Task: estimate the r2SCAN meta-GGA result for C2HfN2Ti3 (R-3m, rhombohedral).
Answer: bulk modulus K 269 GPa

Task: estimate the DFT (PBEsol) result for Sc4In3N7 (I4/mmm) (at 12 GPa).
Answer: average volume per atom 11 A^3/atom

Q: What does SevenNet-l3i5 (machine-learned potential) give for CeZnGe (P63/mmc)?
A: The bulk modulus K is 66 GPa.

Task: estimate the PET-MAD-S 1.6 (machine-learned potential) result for Hg3SeTe2 (I-4m2, tetragonal) (remark: without LO-TO splitting).
Answer: top zone-centre optical mode 143 1/cm

Q: What does r2SCAN meta-GGA give for thallium tin fluoride (Tl2SnF6) (Fm-3m, cubic)?
A: The average electron effective mass is 0.64 m_e.

Q: What does r2SCAN+rVV10 give for Re3S4TaTe4 (Pm, monoclinic)?
A: The computed band gap is 0.0 eV.

Q: What does PET-MAD-S 1.6 (machine-learned potential) give for the Rh-Zn-Sn compound Rh4Zn3Sn (I4/mmm, tetragonal)?
A: The bulk modulus K is 173 GPa.

Task: estimate the rev-vdW-DF2 result for palladium chromium selenide (PdCrSe4) (P2/m, monoclinic).
Answer: density of states within about 0.2 eV of the Fermi energy 0.462 states/eV per atom, spin polarisation near the Fermi level 40.76 % and highest spin moment of any atom 2.603 μB